crystal, case, functional, remark, Bader charge of Ru (ground state) [e], "Bader charge of Ru (with the core hole, counting its charge) [e]"
0.25 ML O(hcp)/Ru(0001)-(2×2), "surface Ru atom (bonded to 9 Ru, and to Br of the adsorbate; 1.2 Å below the adsorbate-free surface's top heavy atom) beside intact adsorbed HBr, coverage 0.99 per nm²", r2SCAN on r2SCAN+rVV10 geometries, "at best metastable, as a reacted form is lower", 0.04, -0.25
pristine RuAl(110), "surface Ru atom (bonded to 6 Al and 4 Ru, and to F of the adsorbate; level with the adsorbate-free surface's top heavy atom) beside intact adsorbed MoF6, coverage 1.00 per nm²", r2SCAN on r2SCAN+rVV10 geometries, "partly dissociated, with a bond stretched by over 18%; at best metastable, as a reacted form is lower", -1.56, -1.41